First-principles data

TaNi6Ga [P4/mmm] | hybrid DFT (HSE06) (remark: doubtful: it includes the strain energy of another functional's geometry) | formation energy: -0.32 eV per atom
CsAgO2 [C2/c] | MS1 | formation energy: -0.80 eV per atom
Ta2Mo2Se5Te3 [P3m1] | r²SCAN+rVV10 | formation energy: -0.62 eV per atom
CaGaAlS4 [P4/nbm] | r²SCAN+rVV10+SOC | formation energy: -1.53 eV per atom
BaCu2TiO3Se [P1] | r²SCAN+D3(BJ)-ATM | formation energy: -1.94 eV per atom
In2PtAg [P4/mmm] | optB88-vdW | formation energy: -0.15 eV per atom
CoNi3In4 [Im-3m] | DFT (r2SCAN) | formation energy: -0.06 eV per atom
BaLaIr2Ge6 [Amm2] | hybrid DFT (HSE06) | formation energy: -0.71 eV per atom
In4GaP4Sb [Imm2] | PET-MAD-S 1.6 (machine-learned potential) | formation energy: -0.32 eV per atom
NbIr7 [Fm-3m] | DFT (r2SCAN) | formation energy: -0.29 eV per atom
SrTaNO2 [P4mm] | SevenNet-0+D3(BJ) (machine-learned potential) | formation energy: -2.48 eV per atom
NaRhS2 [R-3m] | DFT (PBEsol) | formation energy: -0.60 eV per atom
La2Ag2SbP [P-6m2] | AM05 | formation energy: -0.76 eV per atom
Ga7As6Sb [R3m] | PET-OMAD-S+D3(BJ) (machine-learned potential) | formation energy: -0.22 eV per atom
PtPd2Zn [Pmmm] | DFT (r2SCAN) | formation energy: -0.34 eV per atom
InGeTe3 [P-31m] | BEEF-vdW | formation energy: -0.19 eV per atom
NbAu2Zn3 [P4/mmm] | PET-OMat-S (machine-learned potential) | formation energy: -0.18 eV per atom
SrPbSb2O4Cl2 [Amm2] | MACE-MPA-0+D3(BJ) (machine-learned potential) | formation energy: -1.95 eV per atom
Ag2In4Ni2Bi3Sb [C2] | BEEF-vdW | formation energy: 0.07 eV per atom
TiPtRhZn [I-4m2] | DFT (PBEsol) | formation energy: -0.82 eV per atom
ScIn2AlN4 [Amm2] | DFT (PBEsol) | formation energy: -0.76 eV per atom
HfTi3Ga2N2 [P3m1] | optPBE-vdW (remark: doubtful: it includes the strain energy of another functional's geometry) | formation energy: -1.22 eV per atom
CuGa3P2Te2 [P-4m2] | PET-MAD-S 1.6 (machine-learned potential) | formation energy: -0.41 eV per atom
famatinite-type In0.75Ga0.25As | hybrid DFT (HSE06) (remark: doubtful: it includes the strain energy of another functional's geometry) | formation energy: -0.38 eV per atom